Computed values

r2SCAN predicts that a neutral vacancy on the O sublattice in tetragonal Ir2O6Re in P42/mnm has a change of the net moment by a vacancy of 0.17 μB.
r2SCAN gives monoclinic C3Mo2V2 in C2/m a bulk modulus of 254 GPa.
r2SCAN+rVV10 predicts that tetragonal In2KSe4Tl in P4/mcc has a magnetic moment of 0.0 μB per atom.
r2SCAN predicts that rhombohedral Co2Ga3Ni2 in R3 has a bulk modulus of 177 GPa.
r2SCAN gives Ti2ClF7 in C2/c a shear modulus of 4 GPa and a Young's modulus of 9 GPa.
r2SCAN predicts that rutile tantalum dioxide has a bulk modulus of 274 GPa.
HSE06+D3 predicts that orthorhombic AgCu3I4 in Pnma has a magnetic moment of 0.0 μB per atom.
r2SCAN predicts that orthorhombic CuHfInIr2Sn2Ta2 in Imm2 has a density of 12.51 g/cm³, an energy above competing phases of 56 meV/atom and a cohesive energy of 5.94 eV/atom.
r2SCAN predicts that the (111) surface of NaLaTi2O6 in Pmc21 has a surface energy of 1.2 J/m².
r2SCAN predicts that rhombohedral Be2MgO8P2 in R3 has a magnetic moment of 0.0 μB per atom.
optB86b-vdW predicts that rhombohedral CuS2Ti in R3m has a magnetic moment of 0.0 μB per atom.
r2SCAN gives a (211)-oriented surface of triclinic F8Ga4H3O4Rb in P1 a surface energy of 0.5 J/m².